First-principles data

LAK on r²SCAN geometries gives an O atom (bonded to 1 In, 1 Ga and 2 Zn; 3.07 Å from the defect) at an O vacancy (charge +2; the missing O was bonded to 1 In, 2 Ga and 1 Zn; nearest metals Ga at 2.3 Å, In at 2.4 Å, Ga at 2.5 Å, Ga at 2.8 Å and Zn at 2.9 Å) in amorphous-phase InGaZnO4 (remark: such values missed their lab check; a learned potential made the glass) a ¹⁷O quadrupole coupling C_Q (eQV_zz/h) of 2.90 MHz.

LAK on r²SCAN geometries gives an O atom (bonded to 1 In and 3 Zn; 3.33 Å from the defect) at an O vacancy holding two H (charge +2; as one H on metal and a hydroxyl; the missing O was bonded to 2 In and 2 Zn; nearest metals Zn at 1.8 Å, Zn at 2.3 Å, In at 2.5 Å, In at 2.6 Å and Zn at 2.8 Å) in In-Zn-O in the amorphous phase (In:Zn at. ratio 1:3) (remark: such values missed their lab check; a learned potential made the glass) a ¹⁷O quadrupole coupling C_Q (eQV_zz/h) of -2.27 MHz.

LAK on r²SCAN geometries predicts that an O atom (bonded to 2 In, 1 Ga and 1 Zn at 1.83 to 2.31 Å) in amorphous InGaZnO_x (In/Ga/Zn molar ratio 2/1/1) (sample 3, generated by quenching, no defect introduced) (remark: such values missed their lab check; a learned potential made the glass) has a ¹⁷O quadrupole coupling C_Q (eQV_zz/h) of 2.95 MHz.

HSE06 on r²SCAN geometries gives an O atom (bonded to 1 In and 3 Zn; 3.79 Å from the defect) at interstitial H (charge -1; as a hydroxyl; nearest metals Zn at 2.3 Å, Zn at 2.4 Å, In at 2.5 Å, Zn at 2.8 Å and Zn at 3.1 Å) in amorphous InGaZnO_x (In/Ga/Zn molar ratio 1/1/2) (remark: such values missed their lab check; a learned potential made the glass; metals trap two of the electrons, and in HSE06 such forms are almost never as stable as charge +1) a ¹⁷O quadrupole coupling C_Q (eQV_zz/h) of 1.68 MHz.

LAK on r²SCAN geometries gives an O atom (bonded to 1 In and 3 Zn at 1.93 to 2.11 Å) in amorphous InGaZnO_x (In/Ga/Zn molar ratio 1/3/6) (sample 1, generated by quenching, no defect introduced) (remark: such values missed their lab check; a learned potential made the glass) a ¹⁷O quadrupole coupling C_Q (eQV_zz/h) of 2.19 MHz.

HSE06 on r²SCAN geometries predicts that an O atom (bonded to 3 In and 1 Zn; 1.89 Å from the defect) at interstitial H (charge +1; as a hydroxyl; nearest metals Zn at 2.4 Å, In at 2.4 Å, In at 2.7 Å, In at 2.8 Å and In at 3.0 Å) in amorphous InGaZnO_x (In/Ga/Zn molar ratio 4/2/3) (remark: such values missed their lab check; a learned potential made the glass) has a ¹⁷O quadrupole coupling C_Q (eQV_zz/h) of -2.23 MHz.

r2SCAN meta-GGA gives an O atom (bonded to 3 Ga; 3.17 Å from the defect) at an O vacancy holding one H (charge -1; as H on metal; the missing O was bonded to 3 Ga; nearest metals Ga at 1.5 Å, Ga at 1.6 Å, Ga at 2.1 Å, Ga at 2.7 Å and Ga at 3.4 Å) in amorphous In-Ga-Zn oxide (In:Ga:Zn = 1:4:1) (remark: such values missed their lab check; a learned potential made the glass; metals trap two of the electrons, and in HSE06 such forms are almost never as stable as charge +1; the sign means little, as η is near 1) a ¹⁷O quadrupole coupling C_Q (eQV_zz/h) of 4.34 MHz and a quadrupole asymmetry parameter η of 0.98.

r2SCAN meta-GGA predicts that an O atom (bonded to 1 In, 1 Ga and 2 Zn; 3.90 Å from the defect) at an O vacancy (charge +2; the missing O was bonded to 2 In and 1 Zn; nearest metals In at 2.2 Å, In at 2.5 Å, Zn at 2.7 Å, Ga at 3.4 Å and Ga at 3.5 Å) in amorphous InGaZnO_x (In/Ga/Zn molar ratio 1/3/2) (remark: such values missed their lab check; a learned potential made the glass; includes a lasting rearrangement of the glass) has a ¹⁷O quadrupole coupling C_Q (eQV_zz/h) of -2.40 MHz and a quadrupole asymmetry parameter η of 0.75.

HSE06 on r²SCAN geometries predicts that an O atom (bonded to 3 Ga; 2.54 Å from the defect) at an O vacancy holding two H (charge +2; as one H on metal and a hydroxyl; the missing O was bonded to 3 Ga; nearest metals Ga at 1.8 Å, Ga at 1.9 Å, Ga at 2.2 Å, Ga at 2.8 Å and Ga at 2.9 Å) in amorphous-phase Ga2O3 (remark: such values missed their lab check; a learned potential made the glass) has a ¹⁷O quadrupole coupling C_Q (eQV_zz/h) of 6.65 MHz.